Simulation summary

orthorhombic ordered ScZr$_{1.5}$Ti$_{1.5}$P$_{2}$ (Pmn2$_{1}$), superlattice with a 2 + 2 repeat
functional: HSE06
calculated energy gap: 0.00 eV

tetragonal Sr$_{2}$Pd$_{4}$ZnGe$_{3}$ (P-4m2)
functional: HSE06
calculated energy gap: 0.00 eV